Calculations on a surface Al atom (bonded to 2 F and 3 O, and to Cl of the adsorbate; 3.3 Å below the adsorbate-free surface's top heavy atom) beside intact adsorbed TiCl4 on amorphous Al2O3 surface at a coverage of 7.2 F atoms per nm² (coverage 0.90 per nm²) with r2SCAN+rVV10 (remark: one small patch, and a learned potential made the glass; the surface is metastable, as it has a lower form; partly dissociated, with a bond stretched by over 18%; a bond of the surface opens) yield an Al-F bond length (min) of 1.77 Å, a largest bonded Al–F distance of 1.96 Å, an Al-O bond length (min) of 1.78 Å, a largest bonded Al–O distance of 1.90 Å and an Al–Cl bond length to the adsorbate of 2.51 Å.